Compound; Space group; System; Functional; Average electron effective mass [m0]
TaVO5; Pmc2_1, #26; using the TaNbO5 cell parameters; LDA+U; 1.36
Pb2HfGeN4; Cm, #8; -; WC; 0.53